formula	case	functional	remark	result
hydroxylated m-HfO2(-111) with 2.3 terminal and 2.3 bridging OH groups per nm²	band of the antisymmetric Ru-C stretch of CH bonded to two C and Ru (one mode per cell) at the reacting site after the step O-H* + Ru(EtCp)(dmpd) → O-Ru(EtCp)* + Hdmpd (dmpd = 2,4-dimethylpentadienyl), lateral cell size 1.3 nm²	rev-vdW-DF2	not checked against measurements; the product may have lower forms	surface-normal component of the infrared intensity per cell 0.1 km/mol
alpha-quartz SiO2	Hf incorporated on the Si sublattice paired with Li at an interstitial site, charge 0, spin 1/2, about C2 symmetry, nucleus: O with 1 Si at 1.60 Å and 1 Hf at 1.94 Å, 1.94 Å from the atom with the most spin, mean of 2 alike	HSE	this charge is never the stable one	p contribution to the site's PAW-sphere spin magnetisation -0.001 electrons